Computed values

Crystal & System & Functional & Remark & Trap energy E$_{T}$ − E$_{V}$ for the +1/0 transition, with respect to the a-InGaZnO$_{4}$ valence band [eV] \\
\hline
Cu_Ga + H near the interface of amorphous Al$_{2}$O$_{3}$ on amorphous InGaZnO$_{4}$ & 1.9 Å into the amorphous InGaZnO4 from interface 1 & r²SCAN & one site in one model; a metastable level in HSE06; the glass itself may hold the carrier; the same calculation in HSE06 missed its lab check & 0.40 \\